| Compound | System | Method | Remark | Result |
|---|---|---|---|---|
| Si(111) with a full layer of H, one on each top Si atom | etch step (*Si)GeH(OH)2 + H2O(g) → *SiH + GeH(OH)3(g) (H2O breaking the last Ge-Si back bond), periodic surface cell, 1.15 nm² in area | r²SCAN+rVV10 | this method missed its lab check on barriers | Ea from the adsorbed state 1.76 eV; energy of the transition state relative to the isolated reactants 1.34 eV; energy barrier of the back reaction from the adsorbed products 1.46 eV |
| methylated amorphous SiO2 (a model of SiOCH), with 2.8 Si-CH3 and 1.4 OH per nm² | reaction OH* + BuNH2 → C4H10N* + H2O (BuNH2 = butylamine), 1.45 nm² cell | rev-vdW-DF2//r²SCAN+rVV10 | r2SCAN+rVV10 missed its lab check on barriers; one patch of a glass that a learned potential made; the slab may have a lower form | activation barrier relative to the adsorbed state 1.52 eV; apparent barrier (transition state vs. separated reactants) 0.49 eV |